{"compound": "ScGe2TaO8", "space_group": "I-4m2, No. 119", "system": "N substituting for O (site 1 of 2), substitution level 1/32", "method": "r2SCAN meta-GGA", "net spin moment of the cell [μB]": 1, "largest spin moment on one atom [μB]": 0.641}
{"compound": "LaPtPdGa2", "space_group": "Cmme, No. 67", "system": "Fe substituting for Pt, substitution level 1/6", "method": "MACE-MPA-0 (machine-learned potential)", "remark": "doubtful", "substitution energy [eV]": 2.23}
{"compound": "ordered Ta0.5Nb0.5Mo(010) slab", "space_group": "Cmm2, No. 35", "system": "6.9 Å thick", "method": "DFT (PBEsol)", "work function [eV]": 4.75}
{"compound": "Ru3RhAl8", "space_group": "Immm, No. 71", "method": "r2SCAN meta-GGA", "density of states within about 0.4 eV of the Fermi level [states/eV per atom]": 0.309, "energy of mixing from RuAl2 and RhAl2 in the I4/mmm structure [meV/atom]": 18.46}